Q: What does GGA-PBE give for Ta6V3Fe3C2 (Imm2)?
A: The length of lattice vector a is 8.135 Å, the lattice constant b is 8.190 Å and the cell parameter along the c axis is 11.54 Å.